At the DFT (PBE) level, the (11-20) surface of ZnGeN2 in R3m (9.7 Å film) shows a surface energy σ of 1.05 J m⁻².

According to DFT (PBE), the B19 MgCd(110) surface (5.5 Å film) (remark: doubtful) has an average DOS within approximately ±0.2 eV of the Fermi level of 0.418 states/eV per atom.

At the TPSS level, the In$_2$GaAlN$_4$(11$\bar{2}$0) surface in P3m1 (5.1 Å film) shows an IP of 5.13 eV.

According to DFT-LDA, the neutral Cr vacancy in a sheet of GeCrTe$_3$ (30-atom cell) has a work function Φ of 5.25 eV.

At the r2SCAN meta-GGA level, Zn$_4$TeS$_2$Se in Pm (remark: doubtful: it includes the strain energy of another functional's geometry) shows a mixing enthalpy with respect to Amm2 Zn$_4$S$_3$Se and Amm2 Zn$_4$Te$_3$Se of 43.92 meV atom⁻¹.

At the LAK level, the (110) surface of cubic BAs in F-43m (6.8 Å film) (remark: doubtful: it includes the strain energy of another functional's geometry) shows a surface energy σ of 1.59 J m⁻².

At the DFT (PBE) level, the TiCu$_2$Al(110) surface in P4mm (8.3 Å film) shows an average DOS within approximately ±0.2 eV of the Fermi level of 0.888 states/eV per atom.

According to DFT (PBEsol), a neutral P interstitial in Ga2PAs in R3m (32-atom cell, from the pure elements) has a formation enthalpy of 3.49 eV.

According to r2SCAN meta-GGA, the (001) surface of W2MoSi6 in Immm (14.5 Å film) has a work function Φ of 5.01 eV.

According to AM05, the (0001) surface of Al3Ni2 in R-3m (9.9 Å film) has an average DOS within approximately ±0.2 eV of the Fermi level of 0.467 states/eV per atom.

According to DFT-LDA, the SnSi$_3$(001) surface in Cmcm (8.0 Å film, hydrogen-capped) has an IP of 4.80 eV.

At the DFT-LDA level, the Al$_2$CTe(11$\bar{2}$0) surface in R3m (7.3 Å film) shows an EA of 4.12 eV.

At the DFT (PBE) level, In$_2$GaP$_2$As in Cm (remark: doubtful: the gap is so narrow that the bands may be inverted) shows a hole eff. mass (directional harmonic avg.) of 0.053 mₑ.

According to DFT (PBE), HfZrSi2 in Pmc21 has an average DOS within approximately ±0.4 eV of the Fermi level of 0.286 states/eV per atom.

At the optB88-vdW level, a film with its surfaces parallel to the (110) planes of tantalum monocarbide (TaC) (about 8 Å thick) shows an average DOS within approximately ±0.2 eV of the Fermi level of 0.331 states/eV per atom.

According to DFT (PBE), the TiNbAl$_6$(010) surface in C2/m (7.7 Å film) has an average DOS within approximately ±0.2 eV of the Fermi level of 0.644 states/eV per atom.